DFT results

## amorphous In-Zn-O with In:Zn = 1:1, Zn atom (bonded to 5 O; 3.34 Å from the defect) at interstitial H (charge -1; as a hydroxyl; nearest metals Zn at 2.3 Å, Zn at 2.5 Å, In at 2.8 Å, Zn at 3.3 Å and In at 3.3 Å)
HSE06 on r²SCAN geometries results
remark: such values missed their lab check; a learned potential made the glass; it may ionize in a larger cell; metals trap two of the electrons, and in HSE06 such forms are almost never as stable as charge +1
quadrupole coupling C_Q of ⁶⁷Zn: 19.5 MHz

## amorphous Ga-Zn-O with Ga:Zn = 1:5, Zn atom (bonded to 4 O; 2.67 Å from the defect) at interstitial H (charge +1; as a hydroxyl; nearest metals Zn at 2.6 Å, Zn at 2.6 Å, Zn at 2.7 Å, Zn at 3.1 Å and Ga at 3.4 Å)
r²SCAN results
remark: such values missed their lab check; a learned potential made the glass; includes a lasting rearrangement of the glass
quadrupole coupling C_Q of ⁶⁷Zn: 24.4 MHz
field-gradient asymmetry η: 0.51

## amorphous In-Zn-O with In:Zn = 1:3, Zn atom (bonded to 4 O; 3.27 Å from the defect) at an O vacancy (charge +2; the missing O was bonded to 4 Zn; nearest metals Zn at 1.8 Å, Zn at 1.9 Å, Zn at 2.0 Å, Zn at 2.1 Å and Zn at 3.0 Å)
HSE06 on r²SCAN geometries results
remark: such values missed their lab check; a learned potential made the glass; the sign means little, as η is near 1
quadrupole coupling C_Q of ⁶⁷Zn: -9.0 MHz

## amorphous Ga-Zn-O with Ga:Zn = 1:2, Zn atom (with a share of the trapped electrons; neighbours O at 2.02, 2.12 and 2.18 Å; nearest metal Ga at 2.40 Å; 1.76 Å from the defect) at an O vacancy holding one H (charge -1; as H on metal; the missing O was bonded to 2 Ga and 1 Zn; nearest metals Zn at 1.8 Å, Ga at 1.9 Å, Ga at 2.1 Å, Zn at 2.7 Å and Ga at 3.4 Å)
HSE06 on r²SCAN geometries results
remark: such values missed their lab check; a learned potential made the glass; metals trap two of the electrons, and in HSE06 such forms are almost never as stable as charge +1
quadrupole coupling C_Q of ⁶⁷Zn: -25.0 MHz
field-gradient asymmetry η: 0.50

## amorphous In-Zn-O with In:Zn = 2:1, Zn atom (bonded to 5 O at 2.00 to 2.11 Å), quenched structure 6, no defects
LAK on r²SCAN geometries results
remark: such values missed their lab check; a learned potential made the glass
quadrupole coupling C_Q of ⁶⁷Zn: 12.0 MHz

## amorphous 2:1:3 indium-gallium-zinc oxide, Zn atom (bonded to 4 O; 3.27 Å from the defect) at an O vacancy (charge 0; the missing O was bonded to 1 In, 1 Ga and 1 Zn; nearest metals Ga at 1.7 Å, Zn at 1.7 Å, In at 2.2 Å, In at 3.0 Å and Zn at 3.3 Å)
HSE06 on r²SCAN geometries results
remark: such values missed their lab check; a learned potential made the glass
quadrupole coupling C_Q of ⁶⁷Zn: 23.2 MHz

## amorphous In-Zn-O with In:Zn = 1:5, Zn atom (bonded to 5 O; 2.51 Å from the defect) at interstitial H (charge +1; as a hydroxyl; nearest metals Zn at 2.2 Å, Zn at 2.3 Å, Zn at 2.5 Å, Zn at 2.8 Å and Zn at 2.9 Å)
LAK on r²SCAN geometries results
remark: such values missed their lab check; a learned potential made the glass
quadrupole coupling C_Q of ⁶⁷Zn: -19.0 MHz

## amorphous 1:3:6 indium-gallium-zinc oxide, Zn atom (bonded to 4 O; 2.71 Å from the defect) at an O vacancy holding one H (charge +1; as H on metal; the missing O was bonded to 1 Ga and 3 Zn; nearest metals Zn at 1.7 Å, Zn at 2.1 Å, Ga at 2.7 Å, Zn at 2.7 Å and Ga at 3.5 Å)
r²SCAN results
remark: such values missed their lab check; a learned potential made the glass; the sign means little, as η is near 1
quadrupole coupling C_Q of ⁶⁷Zn: -30.4 MHz
field-gradient asymmetry η: 0.97